Calculated properties

a-InGaZnO4 with 6.9 surface OH sites per nm², band of the bend of OH bonded to Ga (mixed with the bend of OH bonded to Ga and In; bend of OH bonded to two Zn; one mode per cell) at the reacting site after the step O-AlCl2* + H2O → O-AlCl(OH)* + HCl (earlier: AlCl3 monomer binds at O-H and loses Cl as HCl), lateral cell size 1.2 nm² / r2SCAN+rVV10 (remark: one small patch, and a learned potential made the glass; noisy force constants; the product may have lower forms) / fraction of the band's vibrational character from the assigned motion: 52 %
clean Ir(111), band of the antisymmetric deformation of CH3 bonded to C (mixed with the bend of CH bonded to two C and Pt; one mode per cell) at the reacting site after the step Pt(MeCp)Me3 → Pt(MeCp)Me2* + Me*, lateral cell size 1.0 nm² / r2SCAN+rVV10 (remark: other bonds also changed, which the equation doesn't show; the product may have lower forms) / fraction of the band's vibrational character from the assigned motion: 32 %